Calculations on KNaCu2TeSe (space group C2/m) with WC (remark: doubtful: it includes the strain energy of another functional's geometry) yield a mixing enthalpy with respect to P-3m1 KNaCu2Te2 and P-3m1 KNaCu2Se2 of 8.412 meV/atom.